Simulation summary

Calculations on SiH2I adsorbed on the mixed cobalt/silicon-terminated (100) face of CoSi already covered with 8.5 chlorine atoms per square nanometer (lateral cell area: 1.17 nm²) with r2SCAN+rVV10//rev-vdW-DF2 (remark: the same calculation in rev-vdW-DF2 missed its lab check on clean surfaces; the surface itself rearranges; the layer rearranges into a higher form than its reference, and a lower one may exist; the slab's lower magnetic state isn't used) yield a reaction energy to form it from the gases SiH4, HI and H2 of -0.59 eV and a change in adsorbate binding energy from the clean surface (positive = weakened, negative = strengthened) of 2.43 eV.
Calculations on CH3CH2I* → CH2CH2I* + H* on Ru(0001) with 3.1 Me-amd per nm² (1.59 nm² cell, Me-amd: N,N'-dimethylacetamidinate) with harmonic transition-state theory on r2SCAN+rVV10//rev-vdW-DF2 (remark: the same calculation in rev-vdW-DF2 missed its lab check on clean surfaces' barriers; any barrier to entering the layer is left out; only an estimate, as no saddle converged; may be too fast, as any rise to the separated fragments isn't counted; a reactant or product has no intact minimum; further bonds break past the saddle) yield a log₁₀ of the reaction probability per gas-surface collision at 300 °C, without blocking by the layer of -1.4.
Calculations on the point defect Si(B) in TaB2 [P6/mmm] with r2SCAN meta-GGA (remark: not checked against measurements; the ideal crystal is unstable in this method) yield a defect formation energy of dissolved Si, chemical potentials fixed by bulk Si and bulk B of 3.70 eV.
With r2SCAN-D4/SMD//B3LYP-D4, we obtain for the aqueous cleavage of the Hf-O bond of Hf(OH)F2-OHf(OH)3 (a cluster model of HfO2) by HF with H3O⁺ (3 further explicit waters, etchant at 1 mol/L, its parts already together, a path on which the metal first binds the new group) (remark: this method missed its lab check; includes the metal's uptake of water; the metal may hold too few waters; forms with a further bridge, which can be much lower, were left out) a relative Gibbs energy of the pre-reactive complex (25 °C, separated reactants as zero) of -155.4 kJ mol⁻¹, a free-energy difference at 25 °C (first intermediate, with the bond intact and a non-water entering group attached to the metal, minus separated reactants) of -187.4 kJ mol⁻¹, a G_rel of the 2nd TS (2 H transfers, T = 25 °C, zero at isolated reactants) of -151.6 kJ mol⁻¹, a Gibbs free energy of the second intermediate (bond intact, new non-water ligand on the metal) relative to the separated reactants at 25 °C of -194.5 kJ mol⁻¹, a ΔG(TS3, Hf–O cleavage) vs. separated reactants at 25 °C of -137.1 kJ mol⁻¹ and a product-complex free energy at 25 °C, referenced to the free reactants of -181.9 kJ mol⁻¹.
Calculations on an O atom (bonded to 2 Ga and 1 Zn at 1.82 to 2.08 Å) in Ga-Zn-O in the amorphous phase (Ga:Zn at. ratio 2:1) (quenched, defect-free, sample ID 3) with r2SCAN meta-GGA (remark: such values missed their lab check; a learned potential made the glass) yield a C_Q (e²qQ/h) of ¹⁷O of 4.57 MHz and a quadrupolar asymmetry parameter η_Q of 0.35.
Calculations on Ca-doped antipolar orthorhombic Pbca ZrO2 with 6.25% Ca on the cation sites and 3.12% charge-compensating O vacancies on the O sites (coherent with the (001) plane of the polar phase at 0% biaxial strain, in its own most stable orientation, one SQS supercell (Zr30Ca2O62)) with HSE06 on r2SCAN+rVV10 geometries (remark: not checked against measurements; the polar phase is strongly distorted) yield a ΔE relative to the polar Pca2_1 film of -2.2 meV per formula unit.
Calculations on inward diffusion of S at the ferromagnetic Co(0001) surface (θ = 2.1 S atoms nm⁻², penetration from the preferred surface site to the preferred site 2.15–4.3 Å deep) with BEEF-vdW on rescaled rev-vdW-DF2 geometries (remark: not checked against measurements; the saddle leads to a state with a displaced host atom) yield an overall barrier height excluding zero-point energy of 4.54 eV.
With LAK on r2SCAN geometries, we obtain for an In atom (bonded to 5 O; 2.54 Å from the defect) at an O vacancy holding two H (charge +2; as one H on metal and a hydroxyl; the missing O was bonded to 1 In and 3 Zn; nearest metals Zn at 1.9 Å, Zn at 2.0 Å, In at 2.2 Å, Zn at 2.2 Å and Zn at 2.8 Å) in amorphous In-Zn oxide (In:Zn = 1:2) (remark: such values missed their lab check, which had only other elements; a learned potential made the glass) a ¹¹⁵In NMR quadrupolar coupling parameter C_Q of 207 MHz.
With HSE06 ΔSCF on r2SCAN+rVV10 geometries, we obtain for a C atom (in C2H6InO; bonded to 3 H and O) of the adsorbed product of the step O-InMe2* + H2O2 → O-InMe(OMe)* + H2O (earlier: InMe3 binds at O-H and loses Me as CH4) on hydroxylated bixbyite In2O3(111) substrate with 3.4 × 10¹⁴ bridging OH groups/cm² (surface concentration Γ = 0.56 nm⁻²) (remark: not checked against measurements; the product may have lower forms) a C 1s core-level shift relative to C bonded to 3 H and In in gas-phase InMe3 of 1.12 eV.
Calculations on OH adsorbed on Mo(110) precovered with 1.1 PhMe per nm² (lateral cell area: 1.75 nm²) with rev-vdW-DF2 (remark: this method missed its lab check on clean surfaces; the clean surface's cell may differ in width) yield a change in adsorbate binding energy from the clean surface (positive = weakened, negative = strengthened) of 0.06 eV.
With r2SCAN-D4//ωB97X-D3(BJ), we obtain for the gas-phase dissociative ionization e⁻ + SeMePh → SePh + CH3⁺ + 2 e⁻ (remark: not checked against measurements) a reaction threshold energy from thermochemistry at 0 K of 12.46 eV.
Calculations on Al on Y's site next to Ge on Y's site in cubic Y2O3 [Ia-3] (in its lowest form at each charge) with DD-r2SCAN (remark: not checked against measurements) yield a relaxation volume for q = -1, E_F at the VBM of -7.7 Å³, a trace of the relaxation volume tensor for q = -1, E_F at the CBM of -12.4 Å³, a minimum dE_f/dε over defect orientations for biaxial tensile strain in the (001) plane, q = -1, E_F at the VBM of 43 meV/%, a (dE_f/dε_∥)_max over orientations, (001) biaxial strain, tension positive, q = -1, E_F = E_VBM of 102 meV/%, a strain derivative of the defect formation energy for uniaxial stress along [110] (tensile strain positive), charge state -1, E_F at the VBM, minimum over defect orientations of 1 meV/% and a strain coefficient of the formation energy (tension positive) for uniaxial loading along [110] with free lateral relaxation, most positive over orientations, charge -1, Fermi level at E_V of 64 meV/%.
With PBEsol on HSE06 geometries, we obtain for the point defect Ta(Al) in 2H-AlN (charge -1, spin 3/2, about Cs symmetry, nucleus: N with 4 Al at 1.85 to 1.91 Å, 3.53 Å from the atom with the most spin) (remark: sensitive to the k-mesh) a ¹⁴N Fermi contact hyperfine constant of 12.6 MHz, a ¹⁴N anisotropic hyperfine constant b (A∥ = a + 2b) of 0.80 MHz, a ¹⁴N quadrupole coupling constant e²qQ/h of -0.18 MHz and a site spin magnetisation (Voronoi-cell integration) of 0.073 electrons.
Calculations on the gas-phase abstraction pathway from RhH(PF3)4 + OH to Rh(PF3)4 + H2O with r2SCAN-D4 on a saddle from the learned potential OrbMol-v2 (remark: not checked against measurements; DFT didn't confirm this saddle) yield a TS electronic energy relative to isolated reactants (doublet surface) of -0.4 kJ mol⁻¹.
Calculations on S on Si's site in 4H-SiC [P63mc] (4H polytype, charge +2, C3v symmetry, local vibrational mode: the highest of 3, mostly of atoms other than the defect's S, in a phonon gap) with r2SCAN meta-GGA yield a maximum kinetic energy distribution (KED) fraction among the 4 carbon atoms 1.80 Å from the defect's sulfur of 0.39, a fraction of the mode's kinetic energy on a C atom 1.80 Å from the defect's S atom (2nd largest fraction among 4 such atoms) of 0.11, a kinetic energy fraction of the mode localised on the 3rd largest contributor of the 4 C neighbours at 1.80 Å from the defect S of 0.08 and a fraction of the mode's kinetic energy on a C atom 1.80 Å from the defect's S atom (4th largest fraction among 4 such atoms) of 0.06.
Calculations on Ta(Hf)-Y(Hf) in monoclinic HfO2 [P2_1/c] (charge -1, spin 1/2, about C1 symmetry, nucleus: O with 1 Ta at 2.03 Å and 2 Hf at 2.07 to 2.12 Å, 2.03 Å from the atom with the most spin) with r2SCAN on HSE06 geometries yield a quadrupolar coupling constant χ of oxygen-17 of -1.51 MHz and a site spin magnetisation (Voronoi-cell integration) of 0.034 electrons.
With ωB97M-V//ωB97X-D3(BJ), we obtain for the gas-phase dissociative ionization e⁻ + Te(NEt2)(OH) → Te(OH)⁺ + NEt2 + 2 e⁻ (remark: not checked against measurements) a reaction threshold energy from thermochemistry at 0 K of 10.54 eV.
Calculations on a neutral Sn atom on C's site in clean diamond (001) 2x1 (lateral cell area of 1.01 nm²) with r2SCAN+rVV10 (remark: this method missed its lab check; a structure isn't fully relaxed; includes a rearrangement of the surface; its electronic state is in doubt) yield a ΔE(9→top), negative when favorable of -13.02 eV.
Calculations on the reaction AlH(hfac)* → AlH* + hfac* on Al/Cu-terminated θ-CuAl2(101) (hfac: hexafluoroacetylacetonate) with harmonic transition-state theory on RPBE//rev-vdW-DF2 (remark: the surface itself rearranges; the saddle has no imaginary mode on a rigid slab) yield a 300 °C reverse rate constant per site at unit coverages, log10(k/s⁻¹) of 11.3.
With ωB97M-V/C-PCM//B3LYP-D4, we obtain for the aqueous cleavage of the Si-O bond of Si(CH=CH2)(CH3)2-OSiH3 (a cluster model of a silylated oxide or low-k film) by acid hydrolysis with H3O⁺ (3 extra explicit H2O, [etchant] = 1 M, direct route, no adduct) (remark: this method missed its lab check; the change with temperature is unreliable; probably too high, as the hydronium must stay beside the bond) a log10 of the pseudo-first-order Eyring rate constant per bond in s⁻¹ at 80 °C and 1 mol/L etchant of -3.2 and a log10 of the pseudo-first-order Eyring rate constant per bond in s⁻¹ at 160 °C and 1 mol/L etchant of -1.6.
Calculations on interstitial H near the interface of HfO2 on Si(001) (0.2 Å into the Si from interface 1, the upper (001) face of Si against HfO2, bonded to 1 O at charge +1, bonded to 2 Hf at charge -1) with HISS (remark: one site in one model; one charge is only metastable; its rebonding leaves an atom further out short of a bond; its depth differs with its charge; the same calculation in HSE06 missed its lab check) yield an energy of the +1/0 charge transition level above the valence-band maximum of silicon of 2.97 eV.
With ωB97M-V/SMD//B3LYP-D4, we obtain for HF-mediated Si–O bond scission in the SiO2 model cluster Si(OH)3-OSi(OH)2F in water (3 additional explicit H₂O, etchant at 1 mol L⁻¹, associative reaction path) (remark: this method missed its lab check) a largest free energy barrier at 25 °C measured from the reactants or any preceding minimum of 46.6 kJ mol⁻¹, a log10 of the pseudo-first-order Eyring rate constant per bond in s⁻¹ at 25 °C and 1 mol/L etchant of 4.6 and a base-10 logarithm of the second-order rate constant per bond in L/(mol·s) from the Eyring equation at 25 °C and infinite dilution of 4.6.
Calculations on o-HfO2 (Pca2_1) anion-codoped with N (1.56% of the anion sites) and F (1.56% of the anion sites) (stress-free conditions, Hf32O62NF computational cell, concerted polarization reversal of the whole cell via the tetragonal state) with DFT-LDA (remark: not checked against measurements) yield a ferroelectric switching barrier of 78.2 meV per formula unit, a reaction energy of polarization switching, E_final − E_initial, without dopant rearrangement of 2.3 meV per formula unit and a c-axis spontaneous polarization, half the polarization change on switching of 55.1 μC/cm2.
With r2SCAN+rVV10 on rev-vdW-DF2 geometries, we obtain for an ordered monolayer of the carboxylic acid C3H6O2 (R-COOH → RCOO* + ½ H2, R = ethyl) on bare RuAl(110) (5.32 molecules per nm², 2 per cell) (remark: not checked against measurements; r2SCAN+rVV10's magnetism here may be an artefact) a grafting energy per molecule from the vapour onto the ungrafted surface (favourable when negative) of -1.54 eV and a substrate workfunction (WF) before SAM deposition of 4.81 eV.
With r2SCAN+rVV10, we obtain for one NO molecule in amorphous SiO2 with one OH group to six Si (modelled as Si36O75H6) (at one cell's lowest site, centred 3.14 Å from the nearest atom of the undisturbed glass, closest contact N to O 2.90 Å, at rest) (remark: the glass is a bond-switching model; the search can miss sites where the gas takes an electron or reacts) a sum of the net Bader charges of the molecule's atoms of -0.01 e, an integrated spin density on the molecule divided by the free-molecule value of 0.97, an intramolecular bond distance of 1.164 angstrom, a max. glass-atom displacement of 0.03 angstrom and a strain energy of the glass network of 0.00 eV.
With r2SCAN+rVV10//rev-vdW-DF2, we obtain for the reaction SiH4* + Cl* → SiH3* + HCl* on Ni/Si-terminated NiSi(111) precovered with 6.9 Cl per nm² (1.16 nm² cell) (remark: not checked against measurements; the layer rearranges into a higher form than its reference, and a lower one may exist) a reaction energy for separately adsorbed reactants and products of 0.27 eV.
With LAK on r2SCAN geometries, we obtain for an O atom (bonded to 1 In, 1 Ga and 1 Zn; 3.83 Å from the defect) at an O vacancy (charge +2; the missing O was bonded to 2 In and 2 Zn; nearest metals Zn at 2.1 Å, In at 2.2 Å, In at 2.6 Å, Zn at 2.8 Å and Zn at 3.1 Å) in a-InGaZnO (In:Ga:Zn = 5:1:6) (remark: such values missed their lab check; a learned potential made the glass) a C_Q (e²qQ/h) of ¹⁷O of 4.55 MHz.
Calculations on a single La impurity atom in densified SiO2 glass (cell average, taking the minimum-energy configuration from each cell) with DD-PBE0 on r2SCAN geometries (remark: not checked against measurements; the glass is a bond-switching model) yield a (3+/+) defect level above the top of the valence band of 5.18 eV.
Calculations on the point defect Ta(i) in NbC [Fm-3m] with optB86b-vdW on r2SCAN geometries (remark: not checked against measurements; it pushes an atom of Nb off its site) yield a dissolution energy of Ta, referenced to bulk Ta of 10.06 eV.
With transition-state theory with Eckart tunneling on r2SCAN-D4//ωB97X-D3(BJ), we obtain for the gas-phase protolysis SiCl(CH3)(OH)2 + H2O → SiCl(OH)3 + CH4 (remark: the same calculation in ωB97M-V missed its lab check on rates; a lower saddle may exist) a log10 of the high-pressure-limit rate constant (cm³ molecule⁻¹ s⁻¹) at 100 °C of -34.3, a log10 of the high-pressure-limit rate constant (cm³ molecule⁻¹ s⁻¹) at 200 °C of -30.3, a log10 of the high-pressure-limit rate constant (cm³ molecule⁻¹ s⁻¹) at 300 °C of -27.7 and a log10 of the high-pressure-limit rate constant (cm³ molecule⁻¹ s⁻¹) at 400 °C of -25.7.
Calculations on the reaction [Ge(OH)6]²⁻ + C3H6O3 ⇌ [Ge(C3H4O3)(OH)4]²⁻ + 2 H2O in aqueous solution (ligand, in any protonation state: L-lactate) with r2SCAN-D4/SMD//B3LYP-D4 with 12 explicit outer waters (remark: not checked against measurements, and ωB97M-V/SMD's mean absolute error on binding constants is 2.5 log units) yield a log10(K_eq) at T = 25 °C of 10.2.
Calculations on solute La atoms in NbAl3 [I4/mmm] (chemical potentials bounded by the elemental phases or spontaneous vacancy formation, competing compounds not considered) with RPBE on r2SCAN geometries (remark: the same calculation in r2SCAN missed its lab check) yield an equilibrium activation energy for diffusion by the Al vacancy mechanism, relative to its most stable site (Nb-rich limit) of 2.92 eV and an equilibrium E_a for Al-vacancy-assisted diffusion from the ground-state site, Al-rich of 5.49 eV.